Simulation summary

Formula	Symmetry	Theory	Remark	ΔH_mix relative to In2Te5 (Cc) and Ga2Te5 (Cc) [meV/atom]
ordered In1.5Ga0.5Te5	Cm, no. 8	HSE06+D3(BJ)	doubtful: it includes the strain energy of another functional's geometry	3.117